First-principles data

ordered CsK0.5Rb0.5PtC2 (Cm, no. 8), biaxially strained by -1% in the (010) plane by HSE06 => length of lattice vector a 14.03 Å, unit cell dimension b 5.579 Å, c 9.493 Å, calculated density 5.027 g/cm³, avg. NN distance rNN 2.179 Å, min. Rb–1NN distance 3.277 Å
HgZnO2 (I-42d) by r²SCAN => calculated density 8.614 g/cm³, avg. NN distance rNN 2.041 Å, length of lattice vector a 4.997 Å, c 9.201 Å, average distance from the Hg site to its 4 nearest neighbors 2.276 Å
BaPbO3 (Imma, no. 74) by LDA => heat of formation -2.16 eV/atom
CaAl2Te4 (P4/nbm, no. 125) by WC (remark: doubtful) => electron effective mass 0.24 mₑ
Sr2RuAlO6 (Fm-3m, no. 225) by HSE12s (remark: not the ground state) => bulk elastic modulus 198 GPa
SrBa3S4 (R-3m), on the lattice of SrPb3S4 by PBEsol => static dielectric constant ε0 12.0
Ti2PdSi2 (Immm, no. 71) by PBEsol => average volume per atom 14.7 Å³ per atom
YTiP2 (R-3m, no. 166) by HSE06 => minimum optical phonon frequency ω_min at the Γ point (imaginary modes negative) 166.2 cm-1
ordered Zn0.2Cd0.8S0.2Se0.8 (Imm2, no. 44), +4.5% shear deformation between [100] and [010] by HSE06 (remark: without LO-TO splitting) => highest optical phonon frequency at Γ 271 cm-1
ordered Ga0.4Sc0.6N (C2/m, no. 12) by HSE06 => average distance from the Ga site to its 6 nearest neighbors 2.169 Å
ZrN (P-62m, no. 189) by HSE06 => minimum optical phonon frequency ω_min at the Γ point (imaginary modes negative) 133.6 cm-1
α-PbO2-type GeO2, biaxially strained by -0.75% in the (001) plane by PBEsol => computed band gap 1.99 eV [experimental value: unstrained GeO2 (rutile, P42/mnm): band gap 4.6 eV]
Mg2Pd2Sn (Immm, no. 71) by r²SCAN (remark: without LO-TO splitting) => highest optical phonon frequency at Γ 295 cm-1
KMgCuS2 (P2/c, no. 13), +3% shear deformation between [001] and [010] by DD-RSH-CAM => computed minimum direct energy gap 4.925 eV
Mg2PbZnSe4 (I-42m, no. 121) by LDA => bulk elastic modulus 46 GPa
YAlO3 (R-3, no. 148) by HSE06 => computed band gap 6.48 eV
Hf3ZrN4 (Pmm2) by PBEsol => average volume per atom 11.5 Å³ per atom
ordered Ta1.5Nb2.5Au (Amm2, no. 38), under 4 GPa by PBEsol => average volume per atom 17.0 Å³ per atom
RbBa2TaO5 (Immm, no. 71), biaxially strained by +1.6% in the (010) plane by SevenNet-l3i5+D3(BJ) (machine-learned potential) => E_strain 5.353 meV atom⁻¹, average in-plane stress (tensile positive) 2.911 GPa
ordered In0.6Al0.4P0.6As0.4 (Imm2, no. 44), biaxially strained by +2% in the (001) plane by GFN1-xTB (tight binding) => minimum optical phonon frequency ω_min at the Γ point (imaginary modes negative) 27.93 cm-1
SnZnTe2 (P3m1) by rVV10 => heat of formation -0.24 eV/atom
Zr3CN2 (Cm, no. 8) by TPSS (remark: doubtful: it includes the strain energy of another functional's geometry) => heat of formation -1.09 eV/atom
ordered Si0.5Ge0.5 (Fmmm, no. 69), biaxially strained by -1.5% in the (001) plane by AM05 => E_strain 4.524 meV atom⁻¹, average in-plane stress (tensile positive) -2.149 GPa
Y2Co2Cu (Immm) by PBEsol+SOC => average DOS within approximately ±0.2 eV of the Fermi level 0.894 states/eV per atom, largest single-site spin moment (m_max) 0.221 μ_B, maximum on-site orbital magnetic moment (absolute value) 0.020 μ_B